Simulation summary

AuNi5Se8 [F-43m], neutral Se vacancy (V_Se) (next to 4 Ni), 28-atom supercell, referenced to the pure elements
functional: AM05
remark: doubtful: it includes the strain energy of another functional's geometry
energy of formation: 1.5 eV